Simulation summary

* Cu$_{2}$InGaO$_{4}$ [P$\bar{3}$m1, #164], +1.5% uniaxial strain along [0001]: PBEsol frequency of the lowest Γ-point optical mode (negative values denote imaginary frequencies) 45.58 cm-1
* FeZn5O6 [Cm]: MACE-MPA-0 (machine-learned potential) frequency of the lowest Γ-point optical mode (negative values denote imaginary frequencies) 79.93 cm-1
* SnGe$_{2}$O$_{6}$ [C2/c, #15]: PBEsol frequency of the lowest Γ-point optical mode (negative values denote imaginary frequencies) 57.15 cm-1
* ScGaAlN$_{3}$ [I4mm, #107], -1% biaxial strain in the (001) plane: PBEsol frequency of the lowest Γ-point optical mode (negative values denote imaginary frequencies) 152.2 cm-1
* RbPbI2Br [P4/mmm]: PBEsol frequency of the lowest Γ-point optical mode (negative values denote imaginary frequencies) -32.01 cm-1
* SiGe$_{7}$ [P$\bar{4}$3m, #215], -0.8% biaxial strain in the (111) plane: LDA frequency of the lowest Γ-point optical mode (negative values denote imaginary frequencies) 76.20 cm-1
* Zn3Ge3As4F4 [Imm2]: SevenNet-l3i5 (machine-learned potential) (remark: doubtful: it relaxed to a cell whose proportions differ from the given one's by over 8%) frequency of the lowest Γ-point optical mode (negative values denote imaginary frequencies) -63.18 cm-1
* AlB2-type YB$_{2}$ [P6/mmm, #191], +1.6% biaxial strain in the (0001) plane: PET-OMat-S (machine-learned potential) frequency of the lowest Γ-point optical mode (negative values denote imaginary frequencies) 340.5 cm-1
* W$_{2}$SeTe$_{3}$ [P3m1, #156], at 3 GPa: PBE+D3(BJ) frequency of the lowest Γ-point optical mode (negative values denote imaginary frequencies) 35.22 cm-1
* TiWAl$_{2}$ [Cmmm, #65]: PBEsol frequency of the lowest Γ-point optical mode (negative values denote imaginary frequencies) 104.4 cm-1
* TiSe$_{2}$, sheet, on the lattice of TiS2: LDA frequency of the lowest Γ-point optical mode (negative values denote imaginary frequencies) 138.5 cm-1
* Li$_{2}$CrSe$_{2}$ [P$\bar{4}$m2, #115]: SevenNet-0 (machine-learned potential) frequency of the lowest Γ-point optical mode (negative values denote imaginary frequencies) 87.46 cm-1
* Mo6GaAl [Pm-3]: MACE-MPA-0 (machine-learned potential) frequency of the lowest Γ-point optical mode (negative values denote imaginary frequencies) 124.4 cm-1
* Al2PAs [R3m], +1.5% biaxial strain in the (11-20) plane: PBEsol frequency of the lowest Γ-point optical mode (negative values denote imaginary frequencies) 88.03 cm-1
* Lu2AgTl [Fm-3m], at 6 GPa: PET-MAD-S 1.6 (machine-learned potential) frequency of the lowest Γ-point optical mode (negative values denote imaginary frequencies) 82.01 cm-1
* BaSnS2 [R-3m], on the lattice of PbSnS2: PBE frequency of the lowest Γ-point optical mode (negative values denote imaginary frequencies) 69.69 cm-1